Simulation summary

Calculations on orthorhombic Y3LuS3O4 (Amm2) with SCAN (remark: doubtful: it includes the strain energy of another functional's geometry) yield a formation energy per atom of -3.2 eV atom⁻¹.
With SG4, we obtain for In3Ga4Ge2 (P-62m) (remark: doubtful: it includes the strain energy of another functional's geometry) a formation energy per atom of 0.0 eV atom⁻¹.
With MACE-MPA-0 (machine-learned potential), we obtain for tetragonal LaNiGeN (P4/nmm) a formation energy per atom of -0.9 eV atom⁻¹.
With r²SCAN, we obtain for trigonal Ni7PtSn8 (P-3m1) a formation energy per atom of -0.3 eV atom⁻¹.
Calculations on Fe2Rh8PtAuGa4 (I4/mmm) with GGA-PBEsol yield a formation energy per atom of -0.3 eV atom⁻¹.
Calculations on monoclinic gallium diiodide (GaI2) (C2) with r2SCAN+rVV10 yield a formation energy per atom of -0.7 eV atom⁻¹.
With WC, we obtain for tetragonal NbPd2Al3 (P4/mmm) (remark: doubtful: it includes the strain energy of another functional's geometry) a formation energy per atom of -0.7 eV atom⁻¹.
Calculations on orthorhombic La2YMn4Sn4 (Immm) with r²SCAN (remark: not the ground state) yield a formation energy per atom of -0.5 eV atom⁻¹.
Calculations on a sheet of triclinic As2OS2 (P1) (1 layer) with r2SCAN+D3(BJ) yield a formation energy per atom of -0.5 eV atom⁻¹.
With rSCAN, we obtain for tetragonal LiCu3Cl4 (I-42m) (remark: doubtful: it includes the strain energy of another functional's geometry) a formation energy per atom of -0.9 eV atom⁻¹.
Calculations on monoclinic Bi6Se2S4Te3 (Cm) with revTPSS (remark: doubtful: it includes the strain energy of another functional's geometry) yield a formation energy per atom of -0.3 eV atom⁻¹.
With r²SCAN, we obtain for tetragonal CdPbP2 (I-42d) a formation energy per atom of 0.0 eV atom⁻¹.